DFT results

Compound; Symmetry; Case; Method; Remark; Result
gaseous [SnF4]2; -; -; PBE0-D3(BJ); -; "dipole moment 0.01 D; E(HOMO) -12.26 eV; calculated E_LUMO − E_HOMO 8.09 eV; E_ZPVE 46.5 kJ/mol; molar entropy under standard conditions of pressure, 298 K 496 J/(mol K); strongest infrared absorption peak, harmonic wavenumber 518 cm⁻¹"
an isolated pair of neutral Sn and W atoms; -; lowest electronic state found, spin-unrestricted; scalar-relativistic LDA; unlike r2SCAN's; "net unpaired electron count at an internuclear distance of 1.2 Å 0.00; net unpaired electron count at an internuclear distance of 1.6 Å 2; net unpaired electron count at an internuclear distance of 2.2 Å 2"
tetragonal (P42/nmc) ZrO2 with Sr on 3.12% of the cation sites and compensating vacancies on 1.56% of the O sites; -; clamped to the polar phase's (111) plane at 0% biaxial strain, in its own lowest orientation, one quasi-random Zr31SrO63 cell; r²SCAN+rVV10; this method missed its lab check; "average clamped static dielectric constant 49.5; static κ normal to the film at fixed strain, fourfold axis about 55° off the film normal 50.2; smallest eigenvalue of the static εr tensor at zero strain change 22.0; intermediate principal static κ at fixed strain 58.9; highest principal component of the static clamped-strain permittivity 67.5"
MoSi₂ (molybdenum disilicide); -; step running along the [11̄0] direction on the (110) facet, C11b structure, unreconstructed, one layer high, from the vicinal (1 1 -1) surface with terraces 7.8 Å wide, second lowest-energy edge termination in PBEsol at midway chemical potentials, whose least coordinated atom is Si with 5 neighbours, stoichiometric, for the Mo atom with 8 neighbours within 3.13 Å; PBEsol; -; "displacement Δz from the ideal bulk site along the outward normal of the vicinal surface -0.11 Å; mean signed deviation of bond lengths from their bulk values -1.5 %; occupied d-band center relative to the Fermi level -2.41 eV"
F-transfer step from adsorbed SiF(CH₃)₃ to the W(110) surface, SiF(CH₃)₃* → Si(CH₃)₃* + F*; -; -; harmonic transition-state theory on rev-vdW-DF2; this method missed its lab check on barriers; "log10 of the forward rate constant in s⁻¹ at 200 °C 4.9; log10 of the forward rate constant in s⁻¹ at 300 °C 6.0; log10 of the forward rate constant in s⁻¹ at 400 °C 6.8; log10 of the reverse rate coefficient in s⁻¹ per surface site at 300 °C, for unit coverages of the reacting species 2.8; base-10 logarithm of the reactive sticking coefficient at 300 °C -5.6"
(NH₂ + H)/Si(100)-(2×1) (one pair per dimer, all NH₂ on one side of the row); -; "C atom (in C9H24HfN3; bonded to 2 H, N and C; one of 3 alike) of the adsorbed product of the step N-H* + Hf(NEtMe)4 → N-Hf(NEtMe)3* + HNEtMe, θ = 0.85 nm⁻²"; HSE06 ΔSCF on r²SCAN+rVV10 geometries; "not checked against measurements; the product may have lower forms"; shift in C 1s core binding energy relative to carbon attached to 2 H, N and another C in Hf(NMeEt)4 gas -1.33 eV
C; Fd-3m; O on C's site next to Sn on C's site, charge 0, atom: O with 2 C at 1.40 Å and 1 Sn at 1.88 Å, part of the defect; PBEsol ΔSCF on r²SCAN geometries; such values missed their lab check; O 1s XPS chemical shift vs. interstitial O (q = 0) 0.87 eV
charge-compensated Mg-doped tetragonal HfO₂ (P42/nmc) with Mg on 3.12% of cation sites and vacancies on 1.56% of O sites; -; polar-phase (001) in-plane lattice, ε∥ = -1%, this phase in its lowest-energy epitaxial orientation, single quasirandom Hf₃₁MgO₆₃ supercell; HSE06 on r²SCAN+rVV10 geometries; "the same calculation in r2SCAN+rVV10 missed its lab check; the tetragonal cell is distorted, and is tetragonal only on average"; ΔE vs. polar Pca21 film 50.6 meV per formula unit
Y,Gd-codoped polar orthorhombic (Pca2_1) HfO₂ with Y on 3.12% and Gd on 3.12% of the cation sites and compensating vacancies on 1.56% of the O sites; -; fully relaxed (zero stress), one Hf₃₀YGdO₆₃ SQS realization, single ferroelectric domain, Voigt axes 1 ∥ long lattice vector and 3 ∥ P counted from fluorite; r²SCAN+rVV10; not checked against measurements; "elastic constant C11 387 GPa; elastic constant C22 394 GPa; elastic constant C33 388 GPa; elastic constant C23 128 GPa; elastic constant C13 117 GPa; elastic constant C12 152 GPa"
OH-terminated amorphous SiO₂ (4.1 OH nm⁻²); -; "bis(ethylcyclopentadienyl)ruthenium adsorbed on a full inhibitor layer of hexamethyldisilazane (bound by SiMe3(NHSiMe3) + H* → SiC3H9* + SiC3H11N; 2.8 per nm²), lateral cell area 1.45 nm², under 10 Pa of gas"; transition-state theory on r²SCAN+rVV10; "not checked against measurements; one patch of a glass that a learned potential made; the slab has a lower form; with estimated vibrations"; log10 θ_mol,eq (fractional, non-reactive) at 250 °C -9.3
amorphous GaZnO_x (Ga/Zn = 1/5); -; "Zn atom (neighbours O at 1.83, 1.91 and 1.96 Å; nearest metal Zn at 2.94 Å; 2.34 Å from the defect) at an O vacancy (charge +1; the missing O was bonded to 5 Zn; nearest metals Zn at 2.2 Å, Zn at 2.2 Å, Zn at 2.3 Å, Zn at 2.4 Å and Zn at 2.7 Å)"; HSE06 on r²SCAN geometries; "a learned potential made the glass; it may ionize in a larger cell; this form is never the stable one in HSE06"; "atomic s spin population ρs in the PAW sphere 0.003 electrons; p-electron spin moment of the atom within its PAW sphere 0.004 electrons; d spin density integrated over the atom's PAW sphere 0.006 electrons"
gas-phase ion-pair dissociation e⁻ + Ge(O)H → GeO⁺ + H⁻ + e⁻; -; -; B2GP-PLYP-D3(BJ)//ωB97X-D3(BJ); not checked against measurements; thermodynamic threshold energy at 0 K 10.89 eV
an extra Rh atom in amorphous SiO2; -; charge 0, mean over cells' lowest sites; r2SCAN; "this method missed its lab check; a learned potential made the glass"; shortest interatomic distance from Rh 2.03 Å
SiHMe3 adsorbed on amorphous InGaZnO4 with 6.9 OH per nm²; -; non-dissociative adsorption, θ = 0.86 nm⁻²; rev-vdW-DF2//r²SCAN+rVV10; "not checked against measurements; one small patch, and a learned potential made the glass; the surface is metastable, as it has a lower form"; ΔE_ads (negative means binding) -0.54 eV
gaseous LuMe3; -; name: trimethyllutetium; B2GP-PLYP-D3(BJ)//ωB97X-D3(BJ); not checked against measurements; "vertical ionization energy 8.43 eV; adiabatic ionization energy (AIE) 7.89 eV; vertical electron affinity 0.59 eV; EA_ad 0.79 eV; vertical detachment energy of the anion 0.83 eV"
amorphous In-Ga-Zn oxide (In:Ga:Zn = 1:1:2); -; "O atom (bonded to 4 Zn; 2.90 Å from the defect) at an O vacancy holding one H (charge +1; as H on metal; the missing O was bonded to 1 In, 1 Ga and 2 Zn; nearest metals Zn at 2.0 Å, Zn at 2.0 Å, In at 2.2 Å, Ga at 2.5 Å and Zn at 3.4 Å)"; r2SCAN; "not checked against measurements; a learned potential made the glass; without the cell's charged background, about 0.2 eV higher per unit of positive charge; with the core hole its sign may differ"; "initial-state O 1s binding energy relative to the average for oxygen in the defect-free film -0.27 eV; initial-state contribution to the O 1s binding energy shift, referenced to the same atom with no defect present 0.11 eV"
cubic RuSi (ruthenium monosilicide); Pm3̄m; interstitial H (Hᵢ) diffusion, ignoring quantum-mechanical tunneling; r²SCAN+rVV10 + harmonic transition-state theory on rescaled r²SCAN geometries and vibrations; "not checked against measurements; rough, as the barrier is comparable to kT; most of the impurity would be trapped at vacancies, so a measured diffusivity would be lower"; "log10 of the diffusion coefficient in m²/s at 100 °C -8.5; log10 of the diffusion coefficient in m²/s at 400 °C -7.7; log10 of the diffusion coefficient in m²/s at 800 °C -7.4; activation energy for diffusion from the Arrhenius slope at 400 °C 0.13 eV; log10 of the diffusion pre-exponential factor D0 (m²/s) at 400 °C -6.7"
amorphous In-Ga-Zn-O (In:Ga:Zn = 5:1:6); -; "O atom (bonded to 2 In and 2 Zn; to 3 In and 1 Zn without the defect; 2.24 Å from the defect) at an O vacancy (charge +2; the missing O was bonded to 2 In and 2 Zn; nearest metals Zn at 2.0 Å, Zn at 2.4 Å, In at 2.4 Å, In at 2.7 Å and Zn at 3.0 Å)"; HSE06 on r²SCAN geometries; "such values missed their lab check; a learned potential made the glass"; C_Q (e²qQ/h) of ¹⁷O 1.89 MHz
gas-phase reaction [Ba(NMe2)2]2 → 2 Ba(NMe2)2; -; -; CCSD(T)//PBE0-D3(BJ); not checked against measurements; reaction enthalpy for dissociation at 298 K 227.5 kJ/mol
the reactant complex of the gas-phase reaction HfCl4 + cyclo[OSiH2OSiH2] → Hf(OSiH2OSiH2Cl)Cl3; -; "singlet; second reactant: a molecular model of a siloxane ring of two Si; surface modeled: silica"; ωB97X-D3(BJ); -; "distance between the Si and Cl atoms that become bonded in the reaction 3.19 Å; bond order (Mayer) of the Si–Cl bond formed on going from reactants to products 0.09"
reaction Ti(CH3CH(CH3)O)2* + H* → Ti(CH3CH(CH3)O)* + CH3CH(CH3)OH* on Al-terminated Al3Ti(110); -; -; RPBE//rev-vdW-DF2; "the saddle is only one stage's, and another may be higher; DFT didn't follow the whole path"; E_act vs. separately adsorbed reactants 1.83 eV
APB with fault vector 1/2[1 1̄ 1] lying on (1 2 1) in NiAl of the CsCl type; -; -; r2SCAN; -; largest void radius, taken to atomic centers with no atomic radius subtracted 1.69 Å
hexagonal Nb₃Te₄; P6₃/m; structure optimized with r2SCAN; HSE06 + Boltzmann transport with a constant mean free path; "the same calculation in r2SCAN missed its lab check; without dispersion, so weakly bound layers or chains may lie too far apart; a component's sign depends on the scattering that is assumed; so anisotropic that a polycrystal's value can lie far from the mean; numerically unsure, as it hardly conducts in one direction"; "ordinary RH at 295 K (H ∥ a, low-field limit, negative if electron-like) 9.74 ×10⁻¹⁰ m³/C; initial slope dρ_H/dB of the ordinary Hall resistivity at 295 K for B ∥ c (negative if electron-like) -233 ×10⁻¹⁰ m³/C; direction-averaged initial slope dρ_H/dB of the ordinary Hall resistivity at 295 K (negative if electron-like) -71.2 ×10⁻¹⁰ m³/C"
baddeleyite (zirconia); -; Te_O, on O bonded to 4 Zr at 2.21 Å on average, magnetization 1 μB per cell at charge +5 and 0 μB per cell at charge +4, not the lowest-energy form at charge +5; HSE06; "it has rearranged away from the named sites; one charge is never the lowest (negative U); an unsure charge correction"; "(5+/4+) thermodynamic transition level above the valence band edge 0.85 eV; (5+/4+) thermodynamic transition level below the conduction band edge 4.44 eV"
gas-phase ion-pair formation e⁻ + Si(allyl)F3 → Si(allyl)F2⁺ + F⁻ + e⁻; -; -; ωB97M-V//ωB97X-D3(BJ); not checked against measurements; thermodynamic threshold energy at 0 K 10.75 eV
a-MgSiO₃; -; reaction Mg-O + H2O → Mg-OH + H-O of one molecule with one Mg-O bond, one representative site: d(Mg–O) = 2.35 Å, attacked Mg neighbors 6 O, leaving O neighbors 1 Si + 3 Mg, ∠Mg–O–X = 79°, 113°, 126° from this bond; r²SCAN+rVV10; "a learned potential made the glass; the molecule falls apart with no barrier"; calculated HOMO–LUMO gap of the product cell at Γ 4.35 eV
H-terminated Si₀.₇₅Ge₀.₂₅(001)-(2×1) apart from the reaction site, pseudomorphically strained to Si (−1.0%); -; reaction SiHCl3(g) → SiHCl2* + Cl* (dissociative adsorption) at the two atoms of one dimer (bare Si and bare Si), 2.36 nm² slab cell; r²SCAN+rVV10; one random arrangement of the alloy; "d(Si–Si) at the TS (bond formed) 3.08 Å; d(Cl–Si) at the TS (bond formed) 2.40 Å; d(Si–Cl) at the TS (bond cleaved) 2.17 Å; lower bound on the size of the imaginary frequency along the reaction coordinate at the TS 100 cm⁻¹"
3-layer stack of BN in Ab Ca Ab stacking; -; site letters run upward through the stack, cations lowercase and anions uppercase; r²SCAN+rVV10; not checked against measurements; "site-averaged electrostatic potential difference φ_2 − φ_1 (layers indexed bottom to top) -91.6 mV; charge transfer (CT) in electrons from lower layer 1 to upper layer 2 2.97 ×10¹² cm⁻²; site-averaged electrostatic potential difference φ_3 − φ_2 (layers indexed bottom to top) 91.6 mV; charge transfer (CT) in electrons from lower layer 2 to upper layer 3 -2.97 ×10¹² cm⁻²"
wurtzite AlN co-doped with Mg (33.3% of cation sites) and Ta (16.7% of cation sites); -; σ = 0, monodomain, single SQS configuration, Al₂₄Mg₁₆Ta₈N₄₈; r2SCAN; "the same calculation in r2SCAN+rVV10 missed its lab check; functionals disagree widely"; effective thin-film piezoelectric constant d33,f, clamped in plane, along c 18.30 pm/V
amorphous InZnO_x (In/Zn = 5/1); -; "O atom (bonded to 3 In and 1 Zn; 3.19 Å from the defect) at interstitial H (charge -1; as a hydroxyl; nearest metals Zn at 2.1 Å, In at 2.5 Å, In at 2.5 Å, In at 2.6 Å and In at 3.2 Å)"; r2SCAN; "such values missed their lab check; a learned potential made the glass; it may ionize in a larger cell; metals trap two of the electrons, and in HSE06 such forms are almost never as stable as charge +1"; "C_Q (e²qQ/h) of ¹⁷O -1.85 MHz; asymmetry parameter of the nuclear quadrupole interaction 0.52"
bare Cu(111) slab; -; reaction pyrrole → NC4H4* + H* (by N-H scission), lateral cell area 0.88 nm², under 10 Pa of gas; transition-state theory on rev-vdW-DF2//r²SCAN+rVV10; this method missed its lab check on sticking probabilities; "kB T² d ln k/dT for the reaction from the adsorbed state at 250 °C 1.02 eV; log10 of the forward rate constant from the adsorbed state (s⁻¹) at 250 °C 2.8; log10(k_−1/s⁻¹) for the reverse step at 250 °C 5.3; log10 of the reactive sticking coefficient at 250 °C -7.9"
Pca2₁ Hf₀.₅Zr₀.₅O₂ with 6.25% Ge on the cation sites; -; (111) film with εxx = εyy = +2% in the film plane, one quasirandom Hf₁₅Zr₁₅Ge₂O₆₄ supercell, monodomain, index 1 for the long axis, index 3 for the polarization direction relative to fluorite; r2SCAN; "not checked against measurements; functionals disagree widely"; e33 -3.80 C/m²